At the transition-state theory on PBE0-D3(BJ) level, the gas-phase reaction MoCp2H2 + H2 → MoCpH3 + CpH (remark: not checked against measurements; the saddle lies below the separated products; a ground state's spin is unsure; the products need a change of spin; oxidative addition wasn't searched) shows a log10 of the rate per molecule in s⁻¹ under 100 Pa of the co-reactant (200 °C) of -22.7, a log10 of the rate per molecule in s⁻¹ under 100 Pa of the co-reactant (300 °C) of -16.6 and a log10 of the rate per molecule in s⁻¹ under 100 Pa of the co-reactant (400 °C) of -12.4.

At the transition-state theory on CCSD(T)//PBE0-D3(BJ) level, the gas-phase reaction WO2I2 + SiH4 → WO2HI + SiH3I (remark: not checked against measurements) shows a log10 of the rate per molecule in s⁻¹ under 100 Pa of the co-reactant (200 °C) of -10.2, a log10 of the rate per molecule in s⁻¹ under 100 Pa of the co-reactant (300 °C) of -7.9 and a log10 of the rate per molecule in s⁻¹ under 100 Pa of the co-reactant (400 °C) of -6.3.

According to transition-state theory on PBE0-D3(BJ), the gas-phase reaction WF6 + SiH4 → WHF5 + SiH3F (remark: not checked against measurements) has a log10 of the rate per molecule in s⁻¹ under 100 Pa of the co-reactant (200 °C) of -8.5, a log10 of the rate per molecule in s⁻¹ under 100 Pa of the co-reactant (300 °C) of -6.4 and a log10 of the rate per molecule in s⁻¹ under 100 Pa of the co-reactant (400 °C) of -5.0.

At the transition-state theory on r²SCAN-D4//PBE0-D3(BJ) level, the gas-phase reaction SiMe2Cl2 + H2O → SiMe2Cl(OH) + HCl (remark: not checked against measurements; the barrier from the reactants' complex may be much higher) shows a log10 of the rate per molecule in s⁻¹ under 100 Pa of the co-reactant (200 °C) of -4.2, a log10 of the rate per molecule in s⁻¹ under 100 Pa of the co-reactant (300 °C) of -3.1 and a log10 of the rate per molecule in s⁻¹ under 100 Pa of the co-reactant (400 °C) of -2.3.

At the transition-state theory on ωB97M(2)//ωB97M-V level, the gas-phase reaction MoOBr4 + NH3 → MoOBr3(NH2) + HBr (remark: not checked against measurements; the program warned about an electronic state; the barrier from the reactants' complex may be much higher) shows a log10 of the rate per molecule in s⁻¹ under 100 Pa of the co-reactant (200 °C) of -3.5, a log10 of the rate per molecule in s⁻¹ under 100 Pa of the co-reactant (300 °C) of -2.5 and a log10 of the rate per molecule in s⁻¹ under 100 Pa of the co-reactant (400 °C) of -1.8.

At the transition-state theory on ωB97M(2)//PBE0-D3(BJ) level, the gas-phase reaction Ti(OiPr)4 + NH3 → Ti(NH2)(OiPr)3 + iPrOH (remark: not checked against measurements; the saddle lies below the separated products; the barrier from the reactants' complex may be much higher) shows a log10 of the rate per molecule in s⁻¹ under 100 Pa of the co-reactant (200 °C) of -4.3, a log10 of the rate per molecule in s⁻¹ under 100 Pa of the co-reactant (300 °C) of -3.1 and a log10 of the rate per molecule in s⁻¹ under 100 Pa of the co-reactant (400 °C) of -2.3.

According to transition-state theory on PBE0-D3(BJ), the gas-phase reaction Nb(OtBu)5 + NH3 → Nb(NH2)(OtBu)4 + tBuOH (remark: not checked against measurements; the saddle lies below the separated products; the barrier from the reactants' complex may be much higher) has a log10 of the rate per molecule in s⁻¹ under 100 Pa of the co-reactant (200 °C) of -0.6, a log10 of the rate per molecule in s⁻¹ under 100 Pa of the co-reactant (300 °C) of -0.2 and a log10 of the rate per molecule in s⁻¹ under 100 Pa of the co-reactant (400 °C) of 0.1.

According to transition-state theory on ωB97M(2)//PBE0-D3(BJ), the gas-phase reaction InMe2(dmp) + H2O → InMe(OH)(dmp) + CH4 (dmp: 3-dimethylaminopropyl) (remark: not checked against measurements; the barrier from the reactants' complex may be much higher) has a log10 of the rate per molecule in s⁻¹ under 100 Pa of the co-reactant (200 °C) of -5.5, a log10 of the rate per molecule in s⁻¹ under 100 Pa of the co-reactant (300 °C) of -4.1 and a log10 of the rate per molecule in s⁻¹ under 100 Pa of the co-reactant (400 °C) of -3.2.

At the transition-state theory on CCSD(T)//PBE0-D3(BJ) level, the gas-phase reaction Si5H12 + NH3 → Si(SiH3)3(NH2) + SiH4 (remark: not checked against measurements; the barrier from the reactants' complex may be much higher) shows a log10 of the rate per molecule in s⁻¹ under 100 Pa of the co-reactant (200 °C) of -16.1, a log10 of the rate per molecule in s⁻¹ under 100 Pa of the co-reactant (300 °C) of -12.6 and a log10 of the rate per molecule in s⁻¹ under 100 Pa of the co-reactant (400 °C) of -10.1.

According to transition-state theory on ωB97M-V//PBE0-D3(BJ), the gas-phase reaction HfCp2Cl2 + H2O → HfCp2Cl(OH) + HCl (remark: not checked against measurements; the saddle lies below the separated products; the barrier from the reactants' complex may be much higher) has a log10 of the rate per molecule in s⁻¹ under 100 Pa of the co-reactant (200 °C) of -1.0, a log10 of the rate per molecule in s⁻¹ under 100 Pa of the co-reactant (300 °C) of -0.5 and a log10 of the rate per molecule in s⁻¹ under 100 Pa of the co-reactant (400 °C) of -0.1.

According to transition-state theory on ωB97M(2)//PBE0-D3(BJ), the gas-phase reaction MoO2Cl2 + NH3 → MoO2Cl(NH2) + HCl (remark: not checked against measurements; the barrier from the reactants' complex may be much higher) has a log10 of the rate per molecule in s⁻¹ under 100 Pa of the co-reactant (200 °C) of -5.4, a log10 of the rate per molecule in s⁻¹ under 100 Pa of the co-reactant (300 °C) of -4.0 and a log10 of the rate per molecule in s⁻¹ under 100 Pa of the co-reactant (400 °C) of -2.9.

According to transition-state theory on ωB97M-V//PBE0-D3(BJ), the gas-phase reaction OsCp2 + HF → OsCpF + CpH (remark: not checked against measurements; the saddle lies below the separated products; the barrier from the reactants' complex may be much higher) has a log10 of the rate per molecule in s⁻¹ under 100 Pa of the co-reactant (200 °C) of -18.2, a log10 of the rate per molecule in s⁻¹ under 100 Pa of the co-reactant (300 °C) of -14.3 and a log10 of the rate per molecule in s⁻¹ under 100 Pa of the co-reactant (400 °C) of -11.6.